[r²SCAN] orthorhombic Pd5Au2Hg2Sb (space group Cmmm), (010)-oriented surface: surface formation energy = 0.60 J/m^2